Calculated properties

tetragonal Au$_5$CuBi intermetallic (P4/mmm) was studied in hybrid DFT (HSE06), where its density of states within about 0.4 eV of the Fermi level equals 0.294 states/eV per atom.

Within DFT (PBEsol), the (100) surface of tetragonal CaScTiPt$_2$ intermetallic (I$\bar{4}$m2) (6.6 Å film) is found to have a surface energy of 1.43 J/m2.

The (101) surface of Nb2MoGa2 (P4/mbm) (9.3 Å film) was studied in hybrid DFT (HSE06), where its work function equals 4.00 eV.

Within PET-OMAD-S (machine-learned potential), the (0001) surface of rhombohedral Y$_2$Pt$_6$P (yttrium platinum phosphide) (R$\bar{3}$m) (17.0 Å film) is found to have a surface energy of 1.07 J/m2.

A neutral B interstitial in Ta5NbMo6 (Immm) (24-atom cell) was studied in DFT (r2SCAN), where its largest shift of a host atom equals 0.443 Å.

Within DFT (r2SCAN), a neutral native calcium interstitial ($\mathrm{Ca_{i}}$) in orthorhombic Ca$_2$Ag$_4$Al$_5$ intermetallic (Fmmm) (33-atom cell) is found to have a largest shift of a host atom of 0.814 Å.

Within HSEsol, a neutral Pt vacancy in Mg4Rh2PtAu (R-3m) (32-atom cell) is found to have a density of states within about 0.4 eV of the Fermi level of 0.195 states/eV per atom.

Within DFT (r2SCAN), hexagonal Ta$_2$Mo$_5$C$_3$N$_4$ (P$\bar{6}$m2) is found to have a lattice constant a of 2.918 Å and a lattice constant c of 19.90 Å.

Within DFT-LDA, molybdenum incorporated on the cobalt sublattice (MoCo) in delafossite PdCoO$_2$ (R$\bar{3}$m) (1 in 7) is found to have a density of states within about 0.4 eV of the Fermi level of 0.532 states/eV per atom, a spin polarisation near the Fermi level of 8.04 %, a net spin moment of the cell of 1.25 μB and a largest spin moment on one atom of 0.757 μB.

Scandium incorporated on the titanium sublattice (ScTi) in tetragonal ordered Zr$_{0.5}$Ti$_{0.5}$PdCuAl (P$\bar{4}$m2) (1 in 4) was studied in hybrid DFT (HSE06), where its substitution energy equals -0.53 eV.

Within DFT (PBEsol), monoclinic Zr$_2$Mo$_3$Si$_4$ (zirconium molybdenum silicide) (P2$_1$/c) is found to have an elastic Debye temperature of 523.1 K.

Within hybrid DFT (HSE06), silicon incorporated on the aluminum sublattice (SiAl) in tetragonal Sc$_9$ZrAl$_2$ intermetallic (P4/mmm) (1 in 4) is found to have a density of states within about 0.4 eV of the Fermi level of 0.970 states/eV per atom.

monoclinic Zn3STeSe (Cc) was studied in DFT (PBEsol), where its volume equals 22.8 Å³/atom.

Tin incorporated on the zinc sublattice (SnZn) in trigonal ordered Mg$_{0.5}$Zn$_{0.5}$O (P3m1) (1 in 9) was studied in DFT (r2SCAN), where its substitution energy equals 2.25 eV.

tetragonal Ca$_3$CuN$_2$O (P4/mmm) was studied in MACE-MPA-0 (machine-learned potential), where its volume equals 15.2 Å³/atom.

monoclinic NaLa$_2$TlSeS$_3$ (Pm) was studied in hybrid DFT (HSE06), where its volume equals 28.7 Å³/atom.

Cadmium incorporated on the magnesium sublattice (CdMg) in tetragonal MgScIrPt intermetallic (P4mm) (1 in 8) was studied in r2SCAN+SOC (remark: doubtful: it includes the strain energy of another functional's geometry), where its substitution energy equals 1.10 eV.

A neutral sodium monovacancy (VNa) (14-fold site) in tetragonal Na$_5$Co$_2$S$_4$Br (I4mm) (36-atom cell) was studied in PBEsol+DMFT, where its largest lasting moment of a d shell in the paramagnet equals 2.760 μB and its largest instantaneous moment of a d shell equals 2.825 μB.

Within HSE03, aluminum incorporated on the cobalt sublattice (AlCo) in orthorhombic CoNiB (cobalt nickel boride) (Fdd2) (1 in 8) is found to have a density of states within about 0.4 eV of the Fermi level of 0.410 states/eV per atom.

The (0001) surface of hexagonal Ba$_3$RuN$_3$ (barium ruthenium nitride) (P6$_3$/m) (10.9 Å film) was studied in MS1 (remark: doubtful: it includes the strain energy of another functional's geometry), where its surface energy equals 0.46 J/m2.

K5RbBr6 (Cm) was studied in hybrid DFT (HSE06), where its bulk modulus equals 14 GPa.

Within r2SCAN+D3(BJ), an isolated sheet of monoclinic TaMo$_2$S$_3$Se$_3$ (Cm) (1 layer) is found to have a mean distance to the nearest neighbour of 2.461 Å, a height between the outermost atoms of 3.381 Å, a lattice constant a of 3.307 Å and a lattice constant b of 17.13 Å.

Sulfur incorporated on the oxygen sublattice (SO) in tetragonal NiRh$_2$O$_4$ (nickel rhodium oxide) (I4$_1$/amd) (1 in 16) was studied in DFT (PBEsol), where its substitution energy equals 0.83 eV.

Within MACE-MPA-0 (machine-learned potential), Cd substituting for Al in Pt2Al (Pnma) (1 in 8) is found to have a substitution energy of 2.28 eV.

As substituting for N in PNO (Cc) (12.5% As) was studied in DD-r2SCANH, where its calculated widest gap near the Fermi level equals 5.906 eV and its calculated gap between filled and empty levels equals 5.906 eV.

Within HSEsol, a neutral yttrium monovacancy (VY) in monoclinic Y$_2$ZrO$_5$ (yttrium zirconium oxide) (C2/c) (32-atom cell) is found to have a calculated widest gap near the Fermi level of 3.075 eV, a calculated gap between filled and empty levels of 1.755 eV, a net spin moment of the cell of 3 μB and a largest spin moment on one atom of 0.853 μB.

Within r2SCAN-L, tetragonal LaIrSiP (P4/nmm) is found to have a density of states within about 0.4 eV of the Fermi level of 0.336 states/eV per atom.

Within SOGGA, the (010) surface of orthorhombic Nb$_4$Ni intermetallic (Fmmm) (4.3 Å film) is found to have a work function of 4.30 eV.

Within DFT (r2SCAN), tetragonal Pb$_3$O$_4$ is found to have a lattice constant a of 8.902 Å, a lattice constant c of 6.646 Å, a density of 8.646 g/cm³, a mean distance to the nearest neighbour of 2.194 Å and a mean distance from Pb to its 3 nearest neighbours of 2.236 Å. In the lab, it shows a = 8.815, c = 6.565 Å (minium) and a density of 8.92 g/cm³ (minium).

In2GaB7N10 (P1) was studied in DFT (r2SCAN), where its density equals 5.415 g/cm³, its mean distance to the nearest neighbour equals 1.634 Å, its lattice constant a equals 4.900 Å, its lattice constant b equals 5.570 Å, its lattice constant c equals 6.337 Å and its mean distance from Ga to its 4 nearest neighbours equals 1.890 Å.

A neutral copper interstitial defect ($\mathrm{Cu_{i}}$) in orthorhombic W$_2$TiMoTe$_8$ (tungsten titanium molybdenum telluride) (Pmm2) (24-atom cell, from the pure elements) was studied in hybrid DFT (HSE06) (remark: doubtful: it includes the strain energy of another functional's geometry), where its formation energy equals 1.20 eV.

Within DFT (r2SCAN), a neutral cobalt monovacancy (VCo) (next to 12 Co, 3 Mo and 1 Ta) in trigonal Ta$_2$MoCo$_8$Ni intermetallic (P3m1) (36-atom cell, from the pure elements) is found to have a formation energy of 2.33 eV.